According to r2SCAN, the (332) surface of LiGaS2 [I-42d] has a surface energy of 0.49 J/m2. According to r2SCAN, the (0001) face of Ta2Mn3Al [R-3m] has a surface energy of 2.46 J/m2. According to r2SCAN, the (023) face of Nb4SiC2 [Cmcm] has a surface energy of 2.42 J/m2. According to r2SCAN, the (0001) face of La2BeAlGeSi [P63mc] has a surface energy of 1.37 J/m2. At the r2SCAN level, the (103) surface of NiTi3N4 [P21/m] shows a surface energy of 1.36 J/m2. At the r2SCAN level, the (103) surface of Ca3La12Ni5N15 [P2] shows a surface energy of 0.69 J/m2. At the r2SCAN level, the (151) surface of HgF2 [Cmce] (remark: perhaps lowered by a distortion) shows a surface energy of 0.37 J/m2. According to r2SCAN+rVV10, the (01-12) face of BaIn2BiSb [R-3m] has a surface energy of 0.55 J/m2. At the r2SCAN level, the (101) surface of Ba3Ta4O12 [P4/mmm] shows a surface energy of 1.26 J/m2. According to r2SCAN, the (111) surface of PbHf3O8 [P-42m] (remark: perhaps lowered by a distortion) has a surface energy of 1.28 J/m2. According to r2SCAN+rVV10, the (114) surface of Be6SiP2S [P-4m2] has a surface energy of 0.93 J/m2. According to r2SCAN, the (001) face of V5Rh3 [P-4m2] has a surface energy of 2.73 J/m2.